hexagonal ordered Cu<sub>5</sub>Al<sub>0.5</sub>In<sub>0.5</sub> (space group No. 189) / SCAN+rVV10 / mean atomic volume: 12.1 A^3/atom
orthorhombic Lu<sub>3</sub>Al<sub>7</sub> (space group No. 65) / MACE-MPA-0 (machine-learned potential) / mean atomic volume: 19.6 A^3/atom